With LDA, we obtain for KAgCdSeS in P-1 (remark: doubtful: it includes the strain energy of another functional's geometry) a formation energy from the elements of -0.63 eV per atom.

With PBEsol+DMFT, we obtain for ScMnPb in P63/mmc a maximum dynamically screened moment of a d shell in the paramagnetic state of 3.237 μB and a largest equal-time local magnetic moment of any d shell of 3.434 μB.

Calculations on Hg2Zn4S3Se3 in P3m1 (-2% uniaxial strain along [0001]) with HSE06 yield a length of lattice vector a of 4.069 Å, a unit-cell edge length c of 19.49 Å, a ρ_calc of 5.917 g/cm3, a mean nearest-neighbour (NN) spacing of 2.403 Å, a min. Zn–1NN distance of 2.321 Å and a maximum first-shell bond length around zinc of 2.477 Å.

Calculations on anti-Ruddlesden-Popper Sr4Sb2O in I4/mmm with HSE06 yield an atomic volume of 30.5 Å³/atom.

Calculations on Na6OPo2 in P-3m1 with MS-B86bl yield a formation energy from the elements of -0.89 eV per atom.

Calculations on Li4Al4SiGe3 in P-43m with PBE0 (remark: doubtful: it includes the strain energy of another functional's geometry) yield a mixing enthalpy with respect to F-43m LiAlGe and F-43m LiAlSi of 0.081 meV per atom.

With r2SCAN+SOC, we obtain for SrZnAs in C2/m a conduction-band effective mass of 0.43 m0.

Calculations on TaAlW2 in Fm-3m with r2SCAN yield a formation energy from the elements of 0.12 eV per atom.